formula; system; theory; remark; electric quadrupole coupling constant C_Q of the O-17 nucleus [MHz]; electric-field-gradient (EFG) asymmetry η
low-density a-InGaZnO4 model with ρ = 4.75 g·cm⁻³; "O atom (bonded to 1 In, 1 Ga and 1 Zn; 2.27 Å from the defect) at an O vacancy holding one H (charge -1; as H on metal; the missing O was bonded to 1 In, 1 Ga and 2 Zn; nearest metals Zn at 1.7 Å, Ga at 2.0 Å, Zn at 2.3 Å, In at 2.5 Å and Zn at 3.2 Å)"; DFT (r2SCAN); "such values missed their lab check; a learned potential made the glass; it may ionize in a larger cell; metals trap two of the electrons, and in HSE06 such forms are almost never as stable as charge +1"; 4.98; 0.65